With transition-state theory on rev-vdW-DF2//r²SCAN+rVV10 (no better than guessing on published processes), we obtain for the initial uptake of BCl3 with no inhibitor on bare Si(100), with buckled dimers (p(2×2)) versus methylated amorphous SiO2 (a model of SiOCH), with 2.8 Si-CH3 and 1.4 OH per nm² (precursor partial pressure 10 Pa) (remark: this method missed its lab check on sticking probabilities; first steps on ideal surfaces, not a film's selectivity; one patch of a glass that a learned potential made; the limits are for a further step that takes 1 s or no time; the slab may have a lower form; this approach missed its lab check on selectivity; uptake on bare Si may be too high) a lower limit of log10 of the uptake rate on bare Si over that on SiOCH (500 °C) of 2.3, a lower limit of log10 of the uptake rate on bare Si over that on SiOCH (600 °C) of 0.6, a upper limit of log10 of the uptake rate on bare Si over that on SiOCH (500 °C) of 5.0 and a upper limit of log10 of the uptake rate on bare Si over that on SiOCH (600 °C) of 4.8. Calculations on InLa₂Si₂ (Pbam) (r2SCAN-relaxed structure, c < a < b) with LAK + Boltzmann transport with a constant mean free path (remark: not checked against measurements) yield a transverse orbital magnetoresistance Δρ/ρ (averaged over three axes, with field times mean free path at 100 T nm) of 2.5 %, a transverse orbital magnetoresistance Δρ/ρ (averaged over three axes, with field times mean free path at 1000 T nm) of 47 %, a longitudinal orbital magnetoresistance Δρ/ρ (averaged over three axes, with field times mean free path at 100 T nm) of 1.2 % and a longitudinal orbital magnetoresistance Δρ/ρ (averaged over three axes, with field times mean free path at 1000 T nm) of 20 %.